Simulation summary

Calculations on the reaction C2H2* → 2 CH* on Si-terminated hexagonal MoSi2(10-11) with rev-vdW-DF2 (remark: this method missed its lab check; a much lower path may exist) yield an activation barrier from the adsorbed reactant of 1.60 eV and an energy of the transition state relative to the gas-phase reactant of -1.14 eV. Calculations on CH3C(CH)OH* → CH2C(CH)OH* + H* on Ni(111) with RPBE//rev-vdW-DF2 yield an activation barrier from the adsorbed reactant of 0.93 eV. With optB88-vdW//rev-vdW-DF2, we obtain for the reaction MoO(acac)2* → MoO(acac)* + acac* on Mo(110) (acac: acetylacetonate) (remark: the same calculation in rev-vdW-DF2 missed its lab check; the barrier may be far too high, as the path may not begin at the reactant's lowest pose) an activation barrier from the adsorbed reactant of 0.38 eV. Calculations on the reaction Pt(MeCp)(CH3)3* → Pt(CH3)3* + (MeCp)* on Pt(111) with optB88-vdW//rev-vdW-DF2 (remark: the same calculation in rev-vdW-DF2 missed its lab check) yield an activation barrier from the adsorbed reactant of 0.44 eV and an energy of the transition state relative to the gas-phase reactant of -1.05 eV. Calculations on the reaction SiH2* → SiH* + H* on Cu(111) with optB88-vdW//rev-vdW-DF2 (remark: the same calculation in rev-vdW-DF2 missed its lab check) yield an activation barrier from the adsorbed reactant of 0.28 eV. With r2SCAN+rVV10//rev-vdW-DF2, we obtain for the reaction chd* → cyclo[CH2CHCHCHCHCH]* + H* on N/Ti-terminated TiN(100) (chd: 1,3-cyclohexadiene) (remark: the same calculation in rev-vdW-DF2 missed its lab check) an activation barrier from the adsorbed reactant of 1.03 eV and an energy of the transition state relative to the gas-phase reactant of 0.05 eV. With rev-vdW-DF2, we obtain for Ir(PF3)2* dissociation into Ir(PF3)* and PF3* on Ir(111) (remark: this method missed its lab check; the saddle has no imaginary mode on a rigid slab) an activation barrier from the adsorbed reactant of 0.47 eV. Calculations on the reaction Ru(acac)3* → Ru(CH3C(O)CHC(CH2)O)(acac)2* + H* on Ru(0001) precovered with 7.5 H per nm² (1.59 nm² cell, acac: acetylacetonate) with rev-vdW-DF2 (remark: this method missed its lab check on clean surfaces' barriers) yield an activation barrier from the adsorbed reactant of 0.17 eV and an energy of the transition state less that on the clean surface, both relative to the gas of 0.45 eV. With RPBE//rev-vdW-DF2, we obtain for CH3NH_ads → CH3N_ads + H_ads on silicon-terminated TiSi2(111) with the C54 structure an activation barrier from the adsorbed reactant of 1.10 eV. With optB88-vdW//rev-vdW-DF2, we obtain for CH2OH* dissociation to HCHO* + H* on the CoSi2(110) surface exposing both Co and Si (remark: the same calculation in rev-vdW-DF2 missed its lab check) an activation barrier from the adsorbed reactant of 0.39 eV. Calculations on H transfer from adsorbed cyclo[CH2CH2CH2CH2CH2CH2CH2CH2] to the Si-terminated PtSi(011) surface (indexed with b < a < c) to form adsorbed cyclo[CH2CH2CH2CH2CH2CH2CH2CH] with optB88-vdW//rev-vdW-DF2 (remark: the same calculation in rev-vdW-DF2 missed its lab check) yield an activation barrier from the adsorbed reactant of 1.33 eV and an energy of the transition state relative to the gas-phase reactant of 0.59 eV. With rev-vdW-DF2, we obtain for CH3OH(a) → CH3(a) + OH(a) on the (110) face of CsCl-prototype RuSi terminated by both Ru and Si (remark: this method missed its lab check) an activation barrier from the adsorbed reactant of 1.48 eV and an energy of the transition state relative to the gas-phase reactant of 0.89 eV. Calculations on splitting of CH3OH* into CH3* + OH* on the mixed nickel/silicon-terminated NiSi(111) surface with r2SCAN+rVV10//rev-vdW-DF2 (remark: the same calculation in rev-vdW-DF2 missed its lab check) yield an activation barrier from the adsorbed reactant of 0.86 eV and an energy of the transition state relative to the gas-phase reactant of -0.18 eV. With optB88-vdW//rev-vdW-DF2, we obtain for the formation of cyclo[CCCCHCHCH]* and H* from cyclo[CCCHCHCHCH]* on the Si termination of tetragonal WSi2(112) (remark: the same calculation in rev-vdW-DF2 missed its lab check; a much lower path may exist) an activation barrier from the adsorbed reactant of 1.49 eV. With r2SCAN+rVV10//rev-vdW-DF2, we obtain for splitting of Rh(CH2CHCH)(CO)2* into Rh(CO)2* + CH2CHCH* on the mixed aluminum/rhodium-terminated RhAl(110) surface (remark: the same calculation in rev-vdW-DF2 missed its lab check; the saddle has no imaginary mode on a rigid slab) an activation barrier from the adsorbed reactant of 0.41 eV. With RPBE//rev-vdW-DF2, we obtain for the elementary step CCHCHCHCCHCHC* → CHCHCHC* + CCHCHC* on Rh(111) at an I precoverage of 3.0 nm⁻² (cell cross-section 1.01 nm^2) an activation barrier from the adsorbed reactant of 0.92 eV, a reverse activation barrier from the separately adsorbed products of 1.30 eV and an energy of the transition state less that on the clean surface, both relative to the gas of 0.82 eV.